DFT results

Within r²SCAN, germanium diffusing interstitially in BN in F-43m (path: the lowest for long-range travel, charge 0) (remark: it may have changed its form; not checked against measurements) is found to have a migration energy at +2% biaxial strain in the (001) plane for the most favorable orientation of 6.017 eV.